Simulation summary

PBEsol on HSE06 geometries run on GaN (gallium nitride), arsenic-for-nitrogen substitution paired with an iron-for-gallium substitution, charge 0, spin 5/2, about C3v symmetry, nucleus: Ga with 4 N at 1.93 to 1.97 Å, 2.89 Å from the atom with the most spin, mean of 3 alike finished: ⁶⁹Ga quadrupole coupling constant = -7.41 MHz, Voronoi spin population of the atom = 0.011 electrons
DD-PBE0 on HSE06 geometries run on β-gallium oxide in #12, vanadium-for-gallium substitution, charge +1, spin 1/2, on the Ga site with 6 O at a mean 2.00 Å, about Cs symmetry, nucleus: Ga with 4 O at 1.83 to 1.88 Å, 3.47 Å from the atom with the most spin, mean of 2 alike finished: ⁶⁹Ga quadrupole coupling constant = 18.0 MHz, Voronoi spin population of the atom = 0.000 electrons